Calculated properties

| Crystal | Space group | Method | Atomic volume [Å3/atom] |
|---|---|---|---|
| Sn4SeS3C4N4F4 | Pm | r2SCAN+rVV10 | 19.6 |